DFT results

Calculations on MoVC (P21/m) with r²SCAN+SOC yield a formation energy from the elements of -0.38 eV per atom. With DFT-PBEsol, we obtain for Cu3O (P6322) a formation energy from the elements of -0.10 eV per atom. Calculations on YCuSnSe2S (Cc) with DFT-PBEsol yield a formation energy from the elements of -1.02 eV per atom. With DFT (r2SCAN), we obtain for Sn2Ge2SSe3 (Pm) (remark: doubtful: it includes the strain energy of another functional's geometry) a formation energy from the elements of -0.33 eV per atom.